formula; system; theory; remark; Eth (thermochemical, 0 K) [eV]
the gas-phase dissociative ionization e⁻ + HfCl3(NMe2) → HfCl3 + NMe2⁺ (rearranged) + 2 e⁻; -; CCSD(T)//ωB97X-D3(BJ); not checked against measurements; 10.01
gas-phase dissociative electron attachment e⁻ + WO2(OtBu)2 → WO(OtBu)2 + O⁻; -; r²SCAN-D4//ωB97X-D3(BJ); not checked against measurements; 5.83
the gas-phase ion-pair formation e⁻ + SbH2(NEt2) → SbH(NEt2)⁺ + H⁻ + e⁻; -; CCSD(T)//ωB97X-D3(BJ); not checked against measurements; 8.39
gas-phase dissociative ionization e⁻ + TaCl3(NMe2) → TaCl3 + NMe2⁺ (rearranged) + 2 e⁻; -; CCSD(T)//ωB97X-D3(BJ); "not checked against measurements; a ground state's spin is unsure"; 9.55
the gas-phase ion-pair formation e⁻ + Pt(CO)3(NMe3) → Pt(CO)3⁻ + NMe3⁺ + e⁻; -; ωB97M-V//ωB97X-D3(BJ); not checked against measurements; 6.99
gas-phase dissociative electron attachment e⁻ + TaCl4(hfac) → TaCl3(hfac)⁻ + Cl; hfac: hexafluoroacetylacetonato; ωB97M-V//ωB97X-D3(BJ); not checked against measurements; 0.47
gas-phase dissociative ionization e⁻ + Zr(SiH3)(NMe2)3 → Zr(NMe2)3 + SiH3⁺ + 2 e⁻; -; B2GP-PLYP-D3(BJ)//ωB97X-D3(BJ); not checked against measurements; 10.97
gas-phase dissociative ionization e⁻ + PtHMe(cod) → PtH(cod) + CH3⁺ + 2 e⁻; cod: 1,5-cyclooctadiene; r²SCAN-D4//ωB97X-D3(BJ); not checked against measurements; 13.06
gas-phase dissociative ionization e⁻ + Mo(NMe2)3 → Mo(NMe2)2 + NMe2⁺ (rearranged) + 2 e⁻; -; r²SCAN-D4//ωB97X-D3(BJ); not checked against measurements; 8.95
the gas-phase dissociative electron attachment e⁻ + SbMe2(NEt2) → SbMe(NEt2) + CH3⁻; -; PBE0-D3(BJ)//ωB97X-D3(BJ); not checked against measurements; 2.43
NiPr2⁺ (rearranged structure) + BH2⁻ ion-pair channel of electron collisions with BH2(NiPr2) in the gas phase; -; PBE0-D3(BJ)//ωB97X-D3(BJ); "not checked against measurements; a ground state's spin is unsure"; 9.67
gas-phase ion-pair formation e⁻ + GeH(NMe2) → GeH⁻ + NMe2⁺ (rearranged) + e⁻; -; B2GP-PLYP-D3(BJ)//ωB97X-D3(BJ); not checked against measurements; 8.06
reaction MgH(NiPr2)(g) + e⁻ → Mg(NiPr2)⁻(g) + H(g); -; r²SCAN-D4//ωB97X-D3(BJ); not checked against measurements; 2.01
gas-phase dissociative electron attachment e⁻ + Co(CO)(NO)(thf) → Co(NO)(thf)⁻ (as loosely held pieces) + CO; thf: tetrahydrofuran; ωB97M-V//ωB97X-D3(BJ); "not checked against measurements; spin-contaminated"; 1.02
the gas-phase dissociative electron attachment e⁻ + WCl5(OSiMe3) → WCl5⁻ + OSiMe3; -; PBE0-D3(BJ)//ωB97X-D3(BJ); not checked against measurements; 0.21
gas-phase dissociative ionization e⁻ + Te(SMe)2 → Te(SMe) + SMe⁺ (rearranged) + 2 e⁻; -; ωB97M-V//ωB97X-D3(BJ); not checked against measurements; 9.95